We ran PET-OMat-S (machine-learned potential) on Ge₃SeTe₂ (space group P3m1) ((0001)-plane biaxial strain: +1.2%) and found that its ΔE vs. the undeformed cell is 1.528 meV atom⁻¹ and its mean in-plane normal stress in the tension-positive convention is 0.795 GPa.
When YLaSi2 (space group Pmc21) (on the lattice of CaLaSi2) is calculated with DFT-r2SCAN, the mean nearest-neighbour (NN) spacing is 2.809 Å and the average distance from the Y site to its 7 nearest neighbors is 3.155 Å.